Simulation summary

Compound	Case	Functional	Remark	Result
SiON wet-etch step in which F⁻ cleaves the Si-N bond of the model cluster Si(NHSiH3)(OSiH3)(OH)-NHSiH3 in water	3 further explicit waters, etchant at 1 mol/L, associative path	ωB97M-V/SMD//B3LYP-D4	this method missed its lab check	complexation free energy at 25 °C (reactant complex minus separated reactants) 24.5 kJ/mol; activation free energy from the separated reactants to the first transition state (Si–F bond formation) at 25 °C 40.8 kJ/mol; ΔG(INT1, adduct) at 25 °C relative to separated reactants 19.5 kJ/mol; Gibbs free energy of the second transition state (H transfer) relative to the separated reactants at 25 °C 67.2 kJ/mol; Gibbs free energy of the second intermediate (adduct) relative to the separated reactants at 25 °C 61.2 kJ/mol; ΔG(TS3, Si–N cleavage + H transfer) vs. separated reactants at 25 °C 61.5 kJ/mol
attack of aqueous HBr that severs the Zn–O bond of Zn(OH)(H2O)2–OZn(OH)(H2O)2 (a molecular model of indium, gallium, zinc or tin oxides such as IGZO or ITO)	3 further explicit waters, etchant at 1 mol/L, its parts already together, a path on which the metal first binds the new group	PBE0-D3(BJ)/SMD//B3LYP-D4	this method missed its lab check; includes the metal's uptake of water; the metal may hold too few waters; forms with a further bridge, which can be much lower, were left out	complexation free energy at 25 °C (reactant complex minus separated reactants) -65.8 kJ/mol; relative Gibbs free energy of TS1 (Zn-Br bond making, Zn-O bond breaking, 25 °C, separated reactants = 0) -46.1 kJ/mol; ΔG(INT) relative to isolated reactants (bond unbroken, new metal-bound group other than H₂O, T = 25 °C) -92.4 kJ/mol; Gibbs energy of the second transition state relative to the separated reactants (Zn-O forms and Zn-O breaks, 25 °C) -53.2 kJ/mol; product-complex free energy at 25 °C, referenced to the free reactants -81.9 kJ/mol
Si-O bond breaking by H3PO4(aq) plus H3O⁺(aq) in SiO2 modeled as a Si(OSiH3)2(OH)-OSiH3 cluster	3 further explicit waters, etchant at 1 mol/L, its parts already together, associative path	PBE0-D3(BJ)/SMD//B3LYP-D4	this method missed its lab check	complexation free energy at 25 °C (reactant complex minus separated reactants) 21.1 kJ/mol; activation free energy from the separated reactants to the first transition state (Si–O bond formation) at 25 °C 55.8 kJ/mol; ΔG(INT1, adduct) at 25 °C relative to separated reactants 46.9 kJ/mol; Gibbs free energy of the second transition state (H transfer) relative to the separated reactants at 25 °C 68.6 kJ/mol; Gibbs free energy of the second intermediate (adduct) relative to the separated reactants at 25 °C 66.1 kJ/mol; ΔG(INT3, adduct) vs. separated reactants at 25 °C 63.8 kJ/mol
OH⁻-induced splitting of the Sn–O bond in a water-solvated tin silicate cluster (Sn(OH)3-OSi(OH)3)	3 further explicit waters, etchant at 1 mol/L, hydrolysis	LC-ωPBE-D3(BJ)/SMD//B3LYP-D4	this method missed its lab check; includes the metal's uptake of water; the metal may hold too few waters; forms with a further bridge, which can be much lower, were left out	complexation free energy at 25 °C (reactant complex minus separated reactants) -92.8 kJ/mol; product-complex free energy at 25 °C, referenced to the free reactants -75.1 kJ/mol